First-principles data

According to r2SCAN+rVV10, layered hexagonal phase of AlN containing strontium at 4.17% and zirconium at 4.17% of the cation sites, constrained to stay flat (zero stress, one Al44Sr2Zr2N48 special quasirandom structure (SQS)) has an effective number of nearest neighbors of N of 4.4 and an average bond length of N of 1.959 Å.